Calculated properties

| Crystal | Symmetry | System | Functional | Result |
|---|---|---|---|---|
| rhombohedral Pd₃Au₂AgIn₂ | R3m, rhombohedral | - | hybrid DFT (HSE06) | electronic density of states near the Fermi level (within about 0.2 eV) 0.298 states/eV per atom |
| orthorhombic WMn₂B₄ | Immm, orthorhombic | (010)-plane biaxial strain: +4.5% | DFT (LDA) | net magnetization 0.5 μ_B/atom |